DFT results

## amorphous InGaZnO4 (cooled at 270 K/ps), O atom (bonded to 1 In, 1 Ga and 2 Zn; 3.61 Å from the defect) at interstitial H (charge +1; as a hydroxyl; nearest metals Ga at 2.5 Å, Ga at 2.6 Å, Ga at 2.7 Å, In at 2.8 Å and Zn at 2.8 Å)
DFT-r2SCAN results
remark: not checked against measurements; a learned potential made the glass; without the cell's charged background, about 0.2 eV higher per unit of positive charge; with the core hole its sign may differ
initial-state oxygen 1s core-electron binding energy minus its mean value in the film without defects: 0.34 eV
change in the atom's initial-state O 1s binding energy on introducing the defect: 0.25 eV